First-principles data

| Formula | Symmetry | Functional | Mean Sc-site bond distance (CN = 6) [Å] |
|---|---|---|---|
| LuScSi₂O₇ | C2 | PBE | 2.142 |
| YScGa6N8 | C2/m | r2SCAN | 2.197 |
| Ge₂Sc₂S₂Te₃ | Cm | r2SCAN | 2.835 |
| Sc₂Sb₂SeTe₅ | Cm | PBE+D3(BJ) | 2.921 |
| ScTaO₄ | P2₁/c | r2SCAN | 2.121 |